[MACE-MPA-0 (machine-learned potential)] Ti3Mo2 [R-3m], +1% biaxial strain in the (0001) plane: average volume per atom = 16.4 A^3/atom
[r²SCAN] cubic ordered Mg1.75Zn0.25Sn [P-43m] (remark: without LO-TO splitting): highest optical phonon frequency at Γ = 286 cm^-1
[r²SCAN] In3Al5P6Bi2 [R3m]: N(E) within ~0.4 eV of EF = 0.127 states/eV per atom
[HSE06] monoclinic BaAg2SiTe3Se [Cm]: theoretical band gap = 1.09 eV